Calculated properties

## *RuH(PF3)2 → *Ru(PF3)2 + *H over Ru(0001)
optB88-vdW//rev-vdW-DF2 results
remark: the same calculation in rev-vdW-DF2 missed its lab check; a bond is so stretched that an adsorbate may be little more than its pieces; a ligand is bound by another atom than usual
barrier height from the adsorbed reactant to the transition state: 0.28 eV

## the reaction SiH3N(CH3)2* → SiH2N(CH3)2* + H* on Si-terminated C54-TiSi2(111)
rev-vdW-DF2 results
remark: this method missed its lab check
barrier height from the adsorbed reactant to the transition state: 0.02 eV
apparent activation energy relative to the gas-phase reactant: -1.01 eV

## Mo(NH2)Cl5* → Mo(NH)Cl5* + H* on the Mo/N-terminated β-Mo2N(001) surface
optB88-vdW//rev-vdW-DF2 results
remark: the same calculation in rev-vdW-DF2 missed its lab check
barrier height from the adsorbed reactant to the transition state: 1.38 eV

## the reaction CH2C(O)CHCHCH* → CH2C(O)CHCCH* + H* on Mo(110)
optB88-vdW//rev-vdW-DF2 results
remark: the same calculation in rev-vdW-DF2 missed its lab check
barrier height from the adsorbed reactant to the transition state: 0.64 eV

## reaction Ir(EtCp)(chd)* → Ir(cyclo[C(CHCH3)CHCHCHCH])(chd)* + H* on Ir(111) precovered with 7.4 O per nm², 1.61 nm² cell, chd: 1,3-cyclohexadiene
optB88-vdW//rev-vdW-DF2 results
remark: the same calculation in rev-vdW-DF2 missed its lab check on clean surfaces' barriers; includes a transfer of charge that depends on the cell, and is probably overstated; an adsorbed state may be short-lived; the barrier may be too high, as the path starts above the reactants' lowest state
barrier height from the adsorbed reactant to the transition state: 1.19 eV

## dissociation step *Al(CH3)Br2 → *AlBr2 + *CH3 on the (111) facet of Al3Sc terminated by both Al and Sc
optB88-vdW//rev-vdW-DF2 results
remark: the same calculation in rev-vdW-DF2 missed its lab check
barrier height from the adsorbed reactant to the transition state: 0.93 eV
apparent activation energy relative to the gas-phase reactant: -1.01 eV

## the reaction RhCl(CO)* → RhCl* + CO* on Rh(111) precovered with 6.0 CO per nm², 1.01 nm² cell
rev-vdW-DF2 results
remark: this method missed its lab check on clean surfaces' barriers; only an estimate, as no saddle converged
barrier height from the adsorbed reactant to the transition state: 0.81 eV
ΔΔE_TS (covered − clean, each vs. gas phase): 0.70 eV

## W(OH)* → W* + OH* on the W(110) surface
optB88-vdW//rev-vdW-DF2 results
remark: the same calculation in rev-vdW-DF2 missed its lab check
barrier height from the adsorbed reactant to the transition state: 0.85 eV

## I abstraction from adsorbed SiI3OC(CH3)(CHC(CH3)(O)), giving SiI2OC(CH3)(CHC(CH3)(O))* + I*, on Ni/Si-terminated NiSi(111)
RPBE//rev-vdW-DF2 results
remark: a lower, chelated state may have been missed; the barrier may be too low, as DFT didn't follow the whole path
barrier height from the adsorbed reactant to the transition state: 0.24 eV